crystal	space group	system	method	remark	result	measured
vacancy-ordered double perovskite rubidium hexabromostannate(IV)	-	(111) face, 12.3 Å thick film	WC	-	VBM depth below vacuum 6.24 eV	-
Ti$_2$ZrHfN$_4$(100)	I4/mmm, #139	4.4 Å thick film	DFT-PBE	-	DOS within ~0.2 eV of E$_F$ 0.441 states/eV per atom	-
CuAgMg$_2$Sb$_2$	R3m, #160	-	DFT-PBE	-	lattice parameter a 4.532 Å; c-axis lattice parameter 22.28 Å	-
Al$_8$N$_5$P$_3$	P3m1, #156	$\mathrm{Pb_{Al}}$ (site 5 of 8), 4.17% Pb doping	DFT-PBE	-	DOS within ~0.4 eV of E$_F$ 0.059 states/eV per atom	-
Sn$_2$Ge$_2$SeS$_3$	-	sheet	DFT-PBEsol	doubtful	VBM depth below vacuum 4.84 eV	-
WC-type niobium(III) nitride	-	-	DFT (LDA)	-	formation enthalpy -1.53 eV/atom	NbN (phase not stated): formation enthalpy = -236.4 kJ/mol (298.15 K)
ZnMgO$_2$	P3m1, #156	$\mathrm{Va_{Zn}}^{×}$ (site 2 of 2), 32-atom host supercell, chemical potentials taken from the elemental phases	WC	doubtful: it includes the strain energy of another functional's geometry	defect formation enthalpy ΔH$_f$ 5.68 eV	-
Zn2SSe	Cm	(010) surface, 9.7 Å film	DFT-PBEsol	-	mean distance to the closest neighbouring atom 2.313 Å; slab thickness between the outermost nuclei 8.228 Å; shortest interatomic distance d$_{min}$ 2.246 Å	-
WTiCAl	R3m, #160	$\mathrm{Va_{Ti}}^{×}$, 28-atom host supercell, chemical potentials taken from the elemental phases	r2SCAN+SOC	doubtful: it includes the strain energy of another functional's geometry	defect formation enthalpy ΔH$_f$ 3.00 eV	-
NiSiAs	F-43m	-	DFT-r2SCAN	doubtful: it includes the strain energy of another functional's geometry	formation enthalpy -0.06 eV/atom	-
GaInPAs	Pmm2, #25	-	DFT-PBEsol	-	lattice parameter a 4.049 Å; b-axis length 4.076 Å; c-axis lattice parameter 5.799 Å	-
Sn$_3$CGe$_2$	F222, #22	-	PBEsol+D3	-	DOS within ~0.4 eV of E$_F$ 0.173 states/eV per atom	-
boron nitride	P-6m2, #187	sheet, layer count 3	rev-vdW-DF2	-	cleavage energy 0.38 J m-2	-
SnZrS$_3$Se	P3m1, #156	$\mathrm{Sb_{Sn}}$, 1 out of 4	PBE+D3(BJ)	doubtful	net spin magnetic moment per cell 0.089 Bohr magnetons; highest spin magnetic moment among all atomic sites 0.014 Bohr magnetons	-
CaF2-type platinum dialuminide(111)	-	10.2 Å thick film	DFT-PBEsol	-	specific surface energy 1.31 J m-2	-
In2CS	R3m	-	revPBE+D3(BJ)	-	calculated energy band gap 0.00 eV	-